First-principles data

When interstitial Fe in 4H-SiC [P63mc] (in its lowest form at each charge) is calculated with HSE (remark: not checked against measurements), the relaxation volume (charge +1, Fermi level at the valence band top) is 9.2 Å³, the relaxation volume (charge +1, Fermi level at the conduction band bottom) is 9.6 Å³, the slope of the formation energy with tensile biaxial strain in the (001) plane (charge +1, Fermi level at the valence band top) is -304 meV/% and the slope of the formation energy with tensile strain under uniaxial stress along [100] (charge +1, Fermi level at the valence band top) is -120 meV/%.
We ran DD-r2SCAN on Rh on Hf's site in monoclinic HfO2 [P21/c] (in its lowest form at each charge) (remark: not checked against measurements) and found that its relaxation volume (charge 0) is -2.1 Å³.
When H$_{\mathrm{i}}$-Ge$_{\mathrm{Al}}$ in 2H-AlN (in its lowest form at each charge) is calculated with DD-r2SCAN (remark: not checked against measurements), the relaxation volume (charge 0) is 3.6 Å³, the slope of the formation energy with tensile biaxial strain in the (001) plane (charge 0) is -4 meV/%, the slope of the formation energy with tensile strain under uniaxial stress along [100] (charge 0, minimum over orientations) is -4 meV/% and the slope of the formation energy with tensile strain under uniaxial stress along [100] (charge 0, maximum over orientations) is 0 meV/%.
We ran HSE on V$_{\mathrm{O}}$-Li$_{\mathrm{Ga}}$ in monoclinic Ga$_2$O$_3$ (in its lowest form at each charge) (remark: not checked against measurements) and found that its relaxation volume (charge +1, Fermi level at the valence band top) is 3.2 Å³ and its relaxation volume (charge +1, Fermi level at the conduction band bottom) is 10.7 Å³.
When Be$_{\mathrm{Al}}$ in sapphire (Al$_2$O$_3$) (in its lowest form at each charge) is calculated with HSE (remark: not checked against measurements), the relaxation volume (charge +1, Fermi level at the valence band top) is 1.7 Å³ and the relaxation volume (charge +1, Fermi level at the conduction band bottom) is 9.9 Å³.
When Al$_{\mathrm{Mg}}$ in periclase (MgO) (in its lowest form at each charge) is calculated with HSE (remark: not checked against measurements), the relaxation volume (charge +1, Fermi level at the valence band top) is -3.4 Å³, the relaxation volume (charge +1, Fermi level at the conduction band bottom) is 6.9 Å³, the slope of the formation energy with tensile biaxial strain in the (001) plane (charge +1, Fermi level at the valence band top) is 49 meV/% and the slope of the formation energy with tensile strain under uniaxial stress along [110] (charge +1, Fermi level at the valence band top) is 23 meV/%.
When W$_{\mathrm{i}}$ in c-Si (in its lowest form at each charge) is calculated with HSE, the relaxation volume (charge +1, Fermi level at the valence band top) is 4.7 Å³, the relaxation volume (charge +1, Fermi level at the conduction band bottom) is 1.9 Å³, the slope of the formation energy with tensile biaxial strain in the (001) plane (charge +1, Fermi level at the valence band top) is -36 meV/%, the slope of the formation energy with tensile strain under uniaxial stress along [110] (charge +1, Fermi level at the valence band top, minimum over orientations) is -19 meV/% and the slope of the formation energy with tensile strain under uniaxial stress along [110] (charge +1, Fermi level at the valence band top, maximum over orientations) is -15 meV/%.
We ran GGA-PBEsol on Ge$_{\mathrm{i}}$ in cubic diamond (C) (in the lowest form on its migration path) (remark: a rival form or path lies close; the same calculation in r2SCAN missed its lab check) and found that its relaxation volume (charge +2, Fermi level at the valence band top) is 20.8 Å³ and its relaxation volume (charge +2, Fermi level at the conduction band bottom) is 22.5 Å³.